First-principles data

Experimentally, AlSb (F-43m) has an electron mass of 0.39 m_e (300 K).
Q: What does DFT-LDA give for wurtzite aluminum antimonide (remark: doubtful)?
A: The effective mass of electrons is 0.15 m₀.